bare TiN(100) against amorphous SiO₂ terminated by 4.1 OH per nm², initial uptake of tricarbonyl(trimethylenemethane)ruthenium after the inhibitor hexafluoroacetylacetone (enol) (100 Pa; a full layer wherever it stays), precursor gas at 10 Pa by transition-state theory on rev-vdW-DF2//r2SCAN+rVV10 (no better than guessing on published processes) (remark: this method missed its lab check on sticking probabilities; first steps on ideal surfaces, not a film's selectivity; one patch of a glass that a learned potential made; the limits are for a further step that takes 1 s or no time; the reference surface relaxed to a lower form; the slab has a lower form; this approach missed its lab check on selectivity; uptake on TiN(100) may be too low) → lower bound of log10 of the TiN(100)-to-SiO₂ uptake-rate ratio at 250 °C -34.8, lower bound of log10 of the TiN(100)-to-SiO₂ uptake-rate ratio at 350 °C -29.3, upper bound of the log10 uptake-rate ratio of TiN(100) to SiO₂ at 250 °C -32.5, upper bound of the log10 uptake-rate ratio of TiN(100) to SiO₂ at 350 °C -25.3